DFT results

Crystal	Symmetry	System	Functional	Result
Ga2ScAl3N4P2	Cm	+2% biaxial strain in the (001) plane	HSE	calculated minimum direct band gap 0.819 eV; strain energy 8.116 meV/atom; mean biaxial stress (tension positive) 4.313 GPa
Cd5BeS3Se3	P3m1	-	r²SCAN	volume per atom 25.3 Å³/atom
LaCr2Si2	I4/mmm	+0.8% uniaxial strain along [110]	BEEF-vdW	magnetic moment 0.00 μB per atom
MgBe3Se4	P-43m	(001) biaxial strain, ε = -1.5%	HSE	m_e* 0.40 m0
CaNiOS	Cmc2_1	-	GGA-PBEsol	ΔE_f -1.57 eV per atom
Cd4S2SeTe	P-4m2	-	GGA-PBEsol	ΔE_f -0.53 eV per atom
Cu6NbVTe8	P-4m2	-	GGA-PBEsol	calculated E_g 0.61 eV
Nb4Ga3	P6/mmm	-	GGA-PBEsol	volume per atom 16.1 Å³/atom